DFT results

Within r2SCAN+rVV10, a C atom (bonded to 3 H and N; one of 8 alike) of intact adsorbed Hf(NMe2)4 on clean amorphous InGaZnO<sub>4</sub> (coverage 0.86 per nm²) (remark: one small patch, and a learned potential made the glass; partly dissociated, with a bond stretched by over 18%) is found to have a shortest bond length C-H of 1.09 Å, a longest bond length C-H of 1.10 Å, a bond length C-N of 1.45 Å and a height above the adsorbate-free surface's top heavy atom of 3.1 Å.